DFT results

crystal; system; method; remark; common logarithm of the fraction of sites occupied by the intact molecule at equilibrium at 250 °C, disregarding reactions
bare TaN(100) (cubic, distorted); tetrakis(dimethylamido)hafnium adsorbed, 10 Pa gas pressure, 1.54 nm² cell; transition-state theory on r2SCAN+rVV10; "not checked against measurements; a structure isn't fully relaxed; includes a rearrangement of the surface; the ideal slab's distortion is peculiar to this cell"; 0.0